First-principles data

Task: estimate the optB86b-vdW on r2SCAN geometries result for Os on Ni's site in NiAl (Pm-3m) (rich limits set by the pure elements or spontaneous vacancies, ignoring other compounds) (remark: not checked against measurements).
Answer: solution energy of Os under Ni-rich conditions, relative to bulk Os 0.63 eV and solution energy of Os under Al-rich conditions, relative to bulk Os -0.44 eV

Q: What does PBEsol on r2SCAN geometries give for an Ir-for-Si substitution in trinickel silicide (Pm-3m) (rich limits set by the pure elements or spontaneous vacancies, ignoring other compounds) (remark: not checked against measurements)?
A: The solution energy of Ir under Ni-rich conditions, relative to bulk Ir is 1.09 eV and the solution energy of Ir under Si-rich conditions, relative to bulk Ir is 3.20 eV.

Task: estimate the r2SCAN on r2SCAN+rVV10 geometries result for one H2 molecule in amorphous WO3 (at one cell's lowest site, centred 2.74 Å from the nearest atom of the undisturbed glass, closest contact H to O 2.68 Å) (remark: not checked against measurements; a learned potential made the glass; its cells are open ones, with large voids).
Answer: ΔE_sol (free gas → dissolved state, negative if exothermic) -0.08 eV

Q: What does PBEsol on r2SCAN geometries give for interstitial Fe in WN (Pm-3m) (remark: not checked against measurements)?
A: The solution energy of Fe relative to bulk Fe is 0.38 eV.

Task: estimate the PBEsol on r2SCAN geometries result for In on N's site in ZrN (Fm-3m) (remark: not checked against measurements).
Answer: heat of solution of indium (references: bulk In, N2) 10.27 eV

Q: What does r2SCAN meta-GGA give for a K-for-Ta substitution in Ta2AlC (P6_3/mmc) (remark: not checked against measurements)?
A: The solution energy of K relative to bulk K and bulk Ta is 5.89 eV.

Q: What does RPBE on r2SCAN geometries give for Mn at a substitutional site in tantalum (P4_2/mnm) (the lowest of the inequivalent sites) (remark: not checked against measurements)?
A: The solution energy of Mn relative to bulk Mn is -0.07 eV.

Q: What does PBEsol on r2SCAN geometries give for an excess Mo atom in non-crystalline Al3O3N (charge +4, Fermi level at mid-gap, mean over cells' lowest sites) (remark: not checked against measurements; a learned potential made the glass; the glass settled further in some cells)?
A: The solution energy relative to bulk Mo is 4.86 eV and the incorporation energy relative to an isolated Mo atom is -2.26 eV.

Q: What does r2SCAN+rVV10 on r2SCAN geometries give for interstitial W in organosilicate glass (SiCOH) with a CH3/Si ratio of 2/3 (charge +2, Fermi level at mid-gap, mean over cells' lowest sites) (remark: not checked against measurements; the glass is a bond-switching model)?
A: The solution energy relative to bulk W is 7.24 eV and the incorporation energy relative to an isolated W atom is -1.11 eV.

Task: estimate the optB86b-vdW on r2SCAN geometries result for a Cd-for-Al substitution in OsAl (Pm-3m) (remark: not checked against measurements).
Answer: solution energy of Cd relative to bulk Cd and bulk Al 3.25 eV

Q: What does RPBE on rescaled r2SCAN geometries give for P trapped at a vacancy of Ir in IrO2 (P42/mnm) (P next to 6 O, including the vacancy's formation, P taken from PH3 with release of H2, removed Ir referred to the pure element) (remark: not checked against measurements)?
A: The solution energy E_sol excluding zero-point energy is -1.25 eV and the ZPE-corrected solution energy (ZPE from r2SCAN) is -1.40 eV.

Q: What does optB86b-vdW on r2SCAN geometries give for an interstitial Os atom in Nb4N3 (I4/mmm) (remark: not checked against measurements)?
A: The solution energy of Os relative to bulk Os is 6.10 eV.

Task: estimate the rev-vdW-DF2 on r2SCAN+rVV10 geometries result for one Kr atom in amorphous Al2SiO5 (at one cell's lowest site, centred 2.55 Å from the nearest atom of the undisturbed glass, closest contact Kr to O 2.76 Å) (remark: not checked against measurements; a learned potential made the glass; bonds of the glass change; counted from a lower form of the glass).
Answer: ΔE_sol (free gas → dissolved state, negative if exothermic) 1.23 eV

Q: What does PBEsol on r2SCAN geometries give for an extra Sc atom in fluorosilicate glass (SiOF) with 7% F (charge +2, Fermi level at mid-gap, mean over cells' lowest sites) (remark: not checked against measurements; the glass is a bond-switching model)?
A: The solution energy relative to bulk Sc is 0.59 eV and the incorporation energy relative to an isolated Sc atom is -3.94 eV.

Q: What does PBEsol on rescaled r2SCAN geometries give for chlorine trapped by the nitrogen vacancy in Ti2AlN (P6_3/mmc) (Cl next to 6 Ti, including the vacancy's formation, Cl taken from Cl2 gas, removed N referred to the pure element) (remark: not checked against measurements)?
A: The solution energy E_sol excluding zero-point energy is 4.33 eV and the ZPE-corrected solution energy (ZPE from r2SCAN) is 4.38 eV.

Task: estimate the optB86b-vdW on r2SCAN geometries result for Sb on V's site in V2N (P-31m) (rich limits set by the pure elements or spontaneous vacancies, ignoring other compounds) (remark: not checked against measurements).
Answer: solution energy of Sb under V-rich conditions, relative to bulk Sb 4.96 eV and solution energy of Sb under N-rich conditions, relative to bulk Sb 3.31 eV

Task: estimate the r2SCAN meta-GGA result for a Ru-for-Al substitution in rhodium aluminide (Pm-3m) (rich limits set by the pure elements or spontaneous vacancies, ignoring other compounds) (remark: not checked against measurements).
Answer: solution energy of Ru under Rh-rich conditions, relative to bulk Ru 1.55 eV and solution energy of Ru under Al-rich conditions, relative to bulk Ru 3.34 eV

Q: What does HSE06 on r2SCAN geometries give for an excess Ti atom in non-crystalline HfO2 (charge +2, Fermi level at mid-gap, mean over cells' lowest sites) (remark: not checked against measurements; a learned potential made the glass; an electronic state is unsure; the glass settled further in some cells)?
A: The incorporation energy relative to an isolated Ti atom is -6.48 eV.

Task: estimate the HSE06 on r2SCAN geometries result for an excess Ta atom in non-crystalline Si3N4 (charge +1, Fermi level at mid-gap, mean over cells' lowest sites) (remark: not checked against measurements; a learned potential made the glass; the guest binds to a flaw of the glass in some cells).
Answer: incorporation energy relative to an isolated Ta atom -6.37 eV

Q: What does PBE0-D3(BJ) on r2SCAN+rVV10 geometries give for one Xe atom in amorphous GeSe2 (at one cell's lowest site, centred 3.58 Å from the nearest atom of the undisturbed glass, closest contact Xe to Se 3.75 Å) (remark: not checked against measurements; a learned potential made the glass)?
A: The ΔE_sol (free gas → dissolved state, negative if exothermic) is -0.40 eV.

Q: What does r2SCAN meta-GGA give for a Mo-for-Ir substitution in iridium monosilicide (Pnma) (rich limits set by the pure elements or spontaneous vacancies, ignoring other compounds) (remark: not checked against measurements)?
A: The solution energy of Mo under Ir-rich conditions, relative to bulk Mo is 1.44 eV and the solution energy of Mo under Si-rich conditions, relative to bulk Mo is -0.02 eV.

Task: estimate the r2SCAN meta-GGA result for an excess Sb atom in non-crystalline La2O3 (charge 0, mean over cells' lowest sites) (remark: not checked against measurements; a learned potential made the glass; the glass settled further in some cells).
Answer: solution energy relative to bulk Sb 0.75 eV and incorporation energy relative to an isolated Sb atom -1.79 eV

Task: estimate the optB86b-vdW on r2SCAN geometries result for a Cd-for-C substitution in tungsten carbide (P-6m2) (rich limits set by the pure elements or spontaneous vacancies, ignoring other compounds) (remark: not checked against measurements).
Answer: solution energy of Cd under W-rich conditions, relative to bulk Cd 10.45 eV and solution energy of Cd under C-rich conditions, relative to bulk Cd 10.94 eV

Task: estimate the PBEsol on rescaled r2SCAN geometries result for phosphorus trapped by the aluminum vacancy in purple plague (Fm-3m) (P next to 4 Au and 6 Al, including the vacancy's formation, P taken from P2 gas, removed Al referred to the pure element) (remark: not checked against measurements).
Answer: solution energy E_sol excluding zero-point energy 0.06 eV and ZPE-corrected solution energy (ZPE from r2SCAN) 0.08 eV

Q: What does r2SCAN meta-GGA give for an excess Ru atom in non-crystalline Ge2As3Se5 (charge -1, Fermi level at mid-gap, mean over cells' lowest sites) (remark: not checked against measurements; a learned potential made the glass; the guest binds to a flaw of the glass in some cells; the glass settled further in some cells)?
A: The solution energy relative to bulk Ru is 0.25 eV and the incorporation energy relative to an isolated Ru atom is -6.02 eV.

Q: What does HSE06 on r2SCAN geometries give for an extra Co atom in amorphous GeS2 (charge +3, Fermi level at mid-gap, mean over cells' lowest sites) (remark: not checked against measurements; a learned potential made the glass; the guest binds to a flaw of the glass in some cells; charge or spin leaves the guest in some cells; an electronic state is unsure)?
A: The incorporation energy relative to an isolated Co atom is -0.72 eV.

Q: What does PBEsol on r2SCAN geometries give for a Ga-for-Ta substitution in ditantalum nitride (P-31m) (rich limits set by the pure elements or spontaneous vacancies, ignoring other compounds) (remark: not checked against measurements)?
A: The solution energy of Ga under Ta-rich conditions, relative to bulk Ga is 2.44 eV and the solution energy of Ga under N-rich conditions, relative to bulk Ga is 0.85 eV.

Q: What does PBEsol on r2SCAN geometries give for an excess Au atom in non-crystalline Mo2C (relaxed from the largest voids, mean over sites) (remark: not checked against measurements; a learned potential made the glass)?
A: The solution energy relative to bulk Au is 2.05 eV.

Q: What does RPBE on r2SCAN geometries give for a Rh-for-Zr substitution in zirconium diboride (P6/mmm) (rich limits set by the pure elements or spontaneous vacancies, ignoring other compounds) (remark: not checked against measurements; may not be converged with the cell's size)?
A: The solution energy of Rh under Zr-rich conditions, relative to bulk Rh is 4.44 eV and the solution energy of Rh under B-rich conditions, relative to bulk Rh is 1.46 eV.

Q: What does r2SCAN on r2SCAN+rVV10 geometries give for one Ar atom in a-MgSiO3 (at one cell's lowest site, centred 2.56 Å from the nearest atom of the undisturbed glass, closest contact Ar to Mg 2.56 Å) (remark: not checked against measurements; a learned potential made the glass; bonds of the glass change)?
A: The ΔE_sol (free gas → dissolved state, negative if exothermic) is 0.53 eV.

Task: estimate the r2SCAN meta-GGA result for boron trapped by the niobium vacancy in niobium carbide (Fm-3m) (B next to 3 C, including the vacancy's formation, B taken from α-rhombohedral B, removed Nb referred to the pure element) (remark: not checked against measurements; the defect's cell may have distorted, which slightly raises its energy).
Answer: solution energy E_sol excluding zero-point energy 4.54 eV

Task: estimate the PBEsol on r2SCAN geometries result for an excess La atom in non-crystalline MgAl2O4 (charge +1, Fermi level at mid-gap, mean over cells' lowest sites) (remark: not checked against measurements; a learned potential made the glass; charge or spin leaves the guest in some cells).
Answer: solution energy relative to bulk La -1.18 eV and incorporation energy relative to an isolated La atom -5.93 eV